Calculated properties

HSE gives tetragonal Pb₄SnS₃Se₂ (I4/mmm) (ε_[110] = +2%, uniaxial) a computed band gap of 0.54 eV.